Formula, System, Functional, Remark, Result
CHCCHCCCHCHO* + O* -> CHCCHCCCHCO* + OH* on Ru (10-11), -, harmonic transition-state theory on optB88-vdW//rev-vdW-DF2, "the same calculation in rev-vdW-DF2 missed its lab check on barriers; a lower path, on which other bonds change too, may exist; the barrier may be far too high, as the path may not begin at the reactant's lowest pose", "log10 of the forward reaction rate per site in s⁻¹ at unit coverages and 200 °C -5.2; log10 of the forward reaction rate per site in s⁻¹ at unit coverages and 300 °C -2.1; log10 of the forward reaction rate per site in s⁻¹ at unit coverages and 400 °C 0.2; log10(k_rev/s⁻¹) at 300 °C, per site at unit coverages -1.9"
surface reaction CH2CHCHC_ads → CHCHCHC_ads + H_ads on single-crystal Mo(110), -, harmonic transition-state theory on RPBE//rev-vdW-DF2, -, "base-10 logarithm of the forward reaction rate constant in s⁻¹ at 200 °C 10.6; base-10 logarithm of the forward reaction rate constant in s⁻¹ at 300 °C 11.1; base-10 logarithm of the forward reaction rate constant in s⁻¹ at 400 °C 11.5; log10(k_rev/s⁻¹) at 300 °C, per site at unit coverages 5.0"
SiHCl2(ads) → SiCl2(ads) + H(ads) on tetragonal MoSi2(110) (Mo/Si termination), -, harmonic transition-state theory on RPBE//rev-vdW-DF2, -, "base-10 logarithm of the forward reaction rate constant in s⁻¹ at 200 °C 13.0; base-10 logarithm of the forward reaction rate constant in s⁻¹ at 300 °C 13.1; base-10 logarithm of the forward reaction rate constant in s⁻¹ at 400 °C 13.1; log10(k_rev/s⁻¹) at 300 °C, per site at unit coverages 11.0"
reaction Ir(acac)2* + O* → Ir(acac)* + CH3C(O)2CHC(CH3)O* on Ir(111), acac: acetylacetonate, harmonic transition-state theory on RPBE//rev-vdW-DF2, "the saddle is only one stage's, and another may be higher; a lower path, on which other bonds change too, may exist; a much lower path may exist; DFT didn't follow the whole path", "log10 of the forward reaction rate per site in s⁻¹ at unit coverages and 200 °C -14.1; log10 of the forward reaction rate per site in s⁻¹ at unit coverages and 300 °C -9.3; log10 of the forward reaction rate per site in s⁻¹ at unit coverages and 400 °C -5.9; log10(k_rev/s⁻¹) at 300 °C, per site at unit coverages -12.2"